crystal	method	remark	result	measured
Al3Sc(111)/Ti-ended TiB2(0001)	r²SCAN+rVV10	-	work of separation W_sep 3.87 J m⁻²; interfacial work of adhesion (bounded above by 2γ of the metal) 3.00 J m⁻²; equilibrium contact angle 0 °; vertical distance across the interface 2.41 Å	-
hexagonal ZnO(10-10) with an orthorhombic InGaN2(010) [wurtzite (10-10)] overlayer	r²SCAN+rVV10	-	work of separation W_sep 3.22 J m⁻²; minimum atom–atom distance between film and substrate 1.97 Å; dipole-induced potential shift at the interface -0.41 eV	-
InxAl1−xP (x = 0.3125)/In0.25Al0.5625Ga0.1875As0.3125P0.6875 interface, strained to GaAs (001)	HSE06+SOC	-	band offset CBM(In0.25Al0.5625Ga0.1875As0.3125P0.6875) − CBM(In0.3125Al0.6875P) 0.128 eV; band offset VBM(In0.3125Al0.6875P) − VBM(In0.25Al0.5625Ga0.1875As0.3125P0.6875) -0.249 eV; calculated band gap of In0.3125Al0.6875P 2.087 eV; calculated band gap of In0.25Al0.5625Ga0.1875As0.3125P0.6875 1.966 eV	-
monoclinic As2Te3(100) with a cubic NdMg2(111) overlayer	r²SCAN+rVV10 with HSE06 band edges	this method failed a lab check: a barrier's change between two metals on one substrate; 4f levels left out	Schottky barrier height for electrons 0.09 eV; Schottky barrier height for holes 0.58 eV	-
Au(001) on Al2O3(11−20) (corundum structure)	r²SCAN+rVV10 with HSE06 band edges	-	Schottky barrier height for electrons 3.78 eV	Au on Al2O3 (amorphous): Schottky barrier for electrons = 4.1 eV (ALD film on (100) Si, not crystallized, internal photoemission)
Fm-3m YB12(110) on F-43m SiC(110)	r²SCAN+rVV10 with HSE06 band edges	this method failed a lab check: a barrier's change between two metals on one substrate	Schottky barrier height for electrons 0.24 eV; Schottky barrier height for holes 1.98 eV	-
trigonal GeO2(10-10) with a hexagonal MoN(11-20) overlayer	r²SCAN+rVV10	-	minimum atom–atom distance between film and substrate 1.88 Å	-
Mo5Si3/InAs(100) interface	r²SCAN with HSE06 band edges	this method failed its lab check	Schottky barrier height for electrons -0.30 eV; Schottky barrier height for holes 0.55 eV	-